Q: What does r2SCAN+U give for Cu3TiO4 in C2/m?
A: The elastic stiffness constant C11 is 371 GPa, the elastic stiffness constant C12 is 103 GPa, the elastic stiffness constant C13 is 106 GPa, the elastic stiffness constant C22 is 273 GPa, the elastic stiffness constant C23 is 53.8 GPa and the elastic stiffness constant C33 is 95.8 GPa.

Task: estimate the r2SCAN+rVV10 result for C₁₃H₁₂S₂ in P2₁2₁2.
Answer: elastic stiffness constant C44 5.9 GPa, elastic stiffness constant C55 8.2 GPa and elastic stiffness constant C66 7.9 GPa

Q: What does r2SCAN meta-GGA give for V₁₁CrB₈ in P2/m?
A: The elastic stiffness constant C11 is 599 GPa, the elastic stiffness constant C12 is 138 GPa, the elastic stiffness constant C13 is 109 GPa, the elastic stiffness constant C22 is 510 GPa, the elastic stiffness constant C23 is 139 GPa and the elastic stiffness constant C33 is 599 GPa.

Task: estimate the r2SCAN meta-GGA result for Zr2CoAs in P21/m.
Answer: elastic stiffness constant C44 101 GPa, elastic stiffness constant C55 73.7 GPa, elastic stiffness constant C66 95.4 GPa, elastic stiffness constant C15 -13.6 GPa, elastic stiffness constant C25 3.2 GPa and elastic stiffness constant C35 -13.8 GPa